Formula & Space group & System & Method & Remark & Result \\
\hline
gamma-TiCu & P4/nmm & (101) surface, 16.6 Å film & DFT-r2SCAN & - & density of states within about 0.2 eV of the Fermi level 0.713 states/eV per atom \\
fluorite-type PtIn$_{2}$(111) slab & - & t$_{film}$ = 7.5 Å & DFT-PBE & - & density of states within about 0.2 eV of the Fermi level 0.585 states/eV per atom \\
As1 I1 Mg2(11-20) slab & R3m & t$_{film}$ = 4.5 Å & PW91 & doubtful: it includes the strain energy of another functional's geometry & surface energy 0.26 J/m² \\
C1 Si3 Sn2 & P321 & - & DFT-r2SCAN & - & density 4.597 g/cm³; mean distance to the nearest neighbour 2.080 Å; lattice constant a 6.626 Å; lattice constant c 6.339 Å; mean distance from Sn to its 4 nearest neighbours 2.587 Å; mean distance from C to its 4 nearest neighbours 1.995 Å \\